- gallium mononitride (GaN), Be dopant on a Ga site complexed with a Si dopant on a Ga site (Be_Ga–Si_Ga), charge 0, atom: Be with 4 N at 1.77 to 2.02 Å, part of the defect: r2SCAN meta-GGA Bader charge of Be (ground state) 1.71 e
- Ta4N5 [I4/m], interstitial Be: r2SCAN meta-GGA Bader charge of Be 1.74 e, magnetic moment of Be 0 μB, relaxation volume 2.1 Å³, shortest Be-N distance 1.72 Å
- beta-gallium sesquioxide [C2/m, no. 12], Be dopant on a Ga site complexed with a Sn dopant on a Ga site (Be_Ga–Sn_Ga), charge 0, on the Ga site with 4 O at 1.84 to 1.87 Å and the Ga site with 6 O at 1.94 to 2.08 Å, atom: Be with 4 O at 1.62 to 1.91 Å, part of the defect: r2SCAN meta-GGA Bader charge of Be (ground state) 1.74 e
- Nb2N [P-31m], interstitial Be: r2SCAN meta-GGA Bader charge of Be 0.41 e, magnetic moment of Be 0 μB, relaxation volume 7.8 Å³, shortest Be-Nb distance 2.25 Å, shortest Be-N distance 2.58 Å